Q: What does r²SCAN+rVV10 give for an S atom (bonded to 3 Ir of the surface) of reacted COS (split into CO (on Ir) and S (on Ir)) on clean Ir(111) (adsorption density 0.98 nm⁻²) (remark: other products may be lower)?
A: The shortest bond length S-Ir (to the surface) is 2.28 Å, the longest bond length S-Ir (to the surface) is 2.30 Å and the height above the adsorbate-free surface's top heavy atom is 1.7 Å.